Q: What does HSE give for the Se-for-N substitution at a threefold N bonded to three Ga, close to the interface between Si3N4 and the polar faces of Al0.25Ga0.75N (1.0 Å into the Al0.25Ga0.75N from interface 2, the N face, (000-1), of Al0.25Ga0.75N against Si3N4) (remark: one site in one model; not checked against measurements)?
A: The passivation reaction energy (negative if exothermic) exchanging atoms with trigonal Se and N2 molecules (Fermi level at mid-gap of Al0.25Ga0.75N) is -0.50 eV.